r2SCAN+SOC run on Y2ZnGa3Al4 (P-4m2) finished: DOS near EF (about ±0.2 eV) = 0.391 states/eV per atom
DFT-r2SCAN run on CsKTeBr4I2 (I-4m2) finished: me* = 0.38 m_0
DFT-PBEsol run on Ag10PtAu (Fmmm), -1.5% equibiaxial strain in (100) finished: DOS near EF (about ±0.4 eV) = 0.271 states/eV per atom, E_strain = 4.300 meV atom⁻¹, mean in-plane normal stress in the tension-positive convention = -2.860 GPa
SG4 run on Rb2PdTe2 (Immm) finished: atomic volume = 34.4 A^3/atom
MACE-MPA-0 (machine-learned potential) run on MgCd2ZnS4 (R3m) finished: bulk elastic modulus = 55 GPa
DFT (LDA) run on KAlSbH (R3m) finished: atomic volume = 24.3 A^3/atom
DFT-HSE06 run on Cu4Co4Pt2MnNi (I4/mmm) finished: calculated band gap = 0.00 eV
DFT (LDA) run on Ti2VCN2 (I4/mmm) finished: atomic volume = 8.9 A^3/atom
DFT-PBEsol run on In3GaSeS3 (Pm), -3% equibiaxial strain in (001) (remark: doubtful: it relaxed to a cell whose proportions differ from the given one's by over 8%) finished: minimum optical phonon frequency ω_min at the Γ point (imaginary modes negative) = 43.09 cm⁻¹
DFT-PBEsol run on GaAl2As3 (P3m1), +2% equibiaxial strain in (10-10) finished: atomic volume = 23.5 A^3/atom
DFT-PBEsol run on Mg3Zn5S8 (P3m1) (remark: without LO-TO splitting) finished: highest Γ-point phonon frequency = 419 cm⁻¹
DFT-r2SCAN run on zinc-blende GeC finished: average lattice thermal conductivity at 300 K = 270.7 W/m-K, average κL at 300 K (isotopically pure) = 1110 W/m-K